Computed values

r²SCAN+rVV10 predicts that the etch step (*O)3Si(OH) + HF(g) + NH3(g) → (*O)3SiF + H2O(g) + NH3(g) (HF replacing OH, with NH3 as the proton's relay) on a-SiO2 (1.4 free OH nm⁻²) (at the Si atom initially coordinated to four O atoms at 1.62, 1.63, 1.65 and 1.66 Å, breaking the 1.62 Å bond, 1.45 nm² supercell) (remark: one patch of a glass that a learned potential made; one site of one small amorphous model; the surface is metastable, as it has a lower form) has a theoretical gap of the thin slab with its surface states (before the step) of 5.78 eV and a theoretical gap of the thin slab with its surface states (after the step, with any gaseous product gone) of 5.77 eV.

HSE06-D3(BJ)//r²SCAN+rVV10 gives the etch step (*Si)3Si(OH) + H2O(g) + NH3(g) → (*Si)2Si(OH)2 + *SiH + NH3(g) (H2O breaking the Si-Si back bond, with NH3 as the proton's relay) on Si(111) surface with each topmost Si atom bonded to one H atom (1.15 nm² supercell) (remark: its k-points omit Γ, so the gap may be too wide) a theoretical gap of the thin slab with its surface states (before the step) of 1.84 eV, a highest occupied level of the slab (before the step, relative to vacuum) of -5.22 eV, a lowest unoccupied level of the slab (before the step, relative to vacuum) of -3.37 eV, a theoretical gap of the thin slab with its surface states (after the step, with any gaseous product gone) of 1.91 eV, a highest occupied level of the slab (after the step, with any gaseous product gone, relative to vacuum) of -5.24 eV and a lowest unoccupied level of the slab (after the step, with any gaseous product gone, relative to vacuum) of -3.33 eV.

HSE06-D3(BJ)//r²SCAN+rVV10 predicts that the etch step (*Si)GeCl3 → *SiCl + GeCl2(g) (GeCl2 leaving; once the site has reacted with 2 Cl2) on Si0.5Ge0.5(100)-(2×1):Cl (one Cl per dimer atom) (at the Ge that starts bonded to Cl at 2.18, Cl at 2.18, Cl at 2.20, Cl at 2.77 and Si at 2.53 Å, whose 2.18 Å bond breaks, whose 2.53 Å bond breaks, 1.22 nm² cell) (remark: includes the strain of a crowded layer; its k-points omit Γ, so the gap may be too wide; may include the relief of strain in an etched pit; one random arrangement of the alloy; other bonds change too) has a theoretical gap of the thin slab with its surface states (after the step, with any gaseous product gone) of 1.91 eV, a highest occupied level of the slab (after the step, with any gaseous product gone, relative to vacuum) of -6.56 eV and a lowest unoccupied level of the slab (after the step, with any gaseous product gone, relative to vacuum) of -4.65 eV.

HSE06-D3(BJ)//r²SCAN+rVV10 gives the etch step (*N)SiF3 + CF4(g) → *N(CF3) + SiF4(g) (CF4 breaking the last Si-N back bond; once the site has reacted with 2 HF) on a-Si3N4 slab carrying 4.3 F and 4.3 NH per nm² of surface (Si site with initial Si-F bond lengths of 1.57, 1.58 and 1.58 Å and Si-N of 1.67 Å, cleavage of the 1.67 Å bond, 1.16 nm² surface cell) (remark: one patch of a glass that a learned potential made; one site of one small amorphous model; the surface is metastable, as it has a lower form) a theoretical gap of the thin slab with its surface states (before the step) of 5.08 eV, a highest occupied level of the slab (before the step, relative to vacuum) of -6.86 eV and a lowest unoccupied level of the slab (before the step, relative to vacuum) of -1.79 eV.